| Crystal | Symmetry | System | Method | Remark | Electron band mass [m_0] |
|---|---|---|---|---|---|
| KBiTe2 | R-3m | +1.6% biaxial strain in the (0001) plane | WC | - | 0.14 |
| ordered Ge<sub>0.4</sub>Si<sub>0.6</sub> | R3m, rhombohedral | under biaxial strain of +3% in the (0001) plane, other dimensions fixed | LDA | doubtful: the gap is so narrow that the bands may be inverted | 0.13 |